Computed values

Crystal & Symmetry & System & Theory & Remark & Result \\
\hline
gaseous GeF4(SMe2) & - & - & PBE0-D3(BJ) & - & permanent electric dipole moment 6.29 D; HOMO eigenvalue -8.34 eV; computed energy difference between the LUMO and the HOMO 7.08 eV; zero-point vibrational energy (ZPVE) 229.8 kJ/mol; standard-state entropy at 298 K 440 J/(mol K); harmonic wavenumber of the strongest infrared band 721 cm-1 \\
polar orthorhombic (Pca21) ZrO2 with Ti on 6.25% of the cation sites & - & clamped to the polar phase's (111) plane at +2% biaxial strain, in its own lowest orientation, one quasi-random Zr30Ti2O64 cell & r2SCAN+rVV10 & not checked against measurements & relative energy (polar Pca2_1 film = 0) 0.0 meV per formula unit \\
Pt2Sn3 & P63/mmc & r2SCAN structure & r2SCAN + spin-orbit coupling & - & average carrier speed at the Fermi level 8.96 ×10⁵ m/s \\
gaseous SeMe(NHtBu) & - & - & PBE0-D3(BJ) & - & permanent electric dipole moment 0.78 D; HOMO eigenvalue -6.11 eV; computed energy difference between the LUMO and the HOMO 5.87 eV; zero-point vibrational energy (ZPVE) 461.6 kJ/mol; standard-state entropy at 298 K 411 J/(mol K); harmonic wavenumber of the strongest infrared band 3118 cm-1 \\